Computed values

Crystal & Space group & System & Theory & Remark & Work function [eV] \\
\hline
LaPdGe2Si & - & (100) film, about 11 Å thick (on the ordered crystal's own axes) & HSE06 hybrid DFT & - & 3.95 \\
VMoSi (vanadium molybdenum silicide) & P-62m & (10-10) surface, 23.0-Å-thick slab & r²SCAN+SOC & - & 4.58 \\
TaRhCuGa & F-43m & (110) surface, 10.8 Å film & DFT (PBEsol) & - & 4.75 \\
MgNbRuAl & F-43m & (110) surface, 4.4 Å film & WC & - & 3.78 \\
YRh$_{2}$B$_{2}$C & I4/mmm & (100) surface, 9.4-Å-thick slab & HSE06 hybrid DFT & - & 4.21 \\
Ca5Pd4Ag & P4/mmm & (110) surface, 7.4 Å film & r²SCAN+SOC & - & 3.19 \\
TiCoAl2 & R-3m & (11-20) surface, 6.9 Å film & DFT (PBEsol) & - & 3.83 \\
CoAl$_{2}$Si$_{2}$ (cobalt aluminum silicide) & C2/m & (010) surface, 5.5-Å-thick slab & r2SCAN meta-GGA & - & 4.81 \\
MoPd$_{2}$Si$_{3}$ (molybdenum palladium silicide) & Pmc2$_{1}$ & (010) surface, 18.3-Å-thick slab & DFT (PBEsol) & - & 4.17 \\
MgY3N & R-3c & (10-10) surface, 3.9 Å film & r²SCAN+D3(BJ) & - & 2.84 \\
ReOF2 & C2/m & sheet, 2 layers & HSE06 hybrid DFT & doubtful & 7.33 \\
Mg-La-Y compound Mg$_{5}$La$_{2}$Y & I4/mmm & (110) surface, 7.7-Å-thick slab & r2SCAN meta-GGA & - & 3.33 \\
MnFe$_{2}$Ge (manganese iron germanide) & F-43m & (110) surface, 7.9-Å-thick slab & DFT-LDA & - & 5.00 \\
Nb5Ru3 & P4/mmm & (110) surface, 4.5 Å film & DFT (PBEsol) & - & 4.32 \\
Ga$_{2}$BP$_{3}$ & P3m1 & (11-20) surface, 5.4-Å-thick slab & DFT (PBEsol) & - & 5.14 \\
Zr$_{2}$N (zirconium nitride) & I4$_{1}$/amd & (001) surface, 4.8-Å-thick slab & r2SCAN meta-GGA & - & 2.90 \\